Computed values

rhombohedral LaAlO3 (space group R-3c), Ca on La's site next to N on O's site by HSE06 (remark: the host may rearrange around Ca_La–N_O(0)) => metastable (0/−1) thermodynamic transition level above the valence band edge 1.61 eV, metastable (0/−1) thermodynamic transition level below the conduction band edge 3.86 eV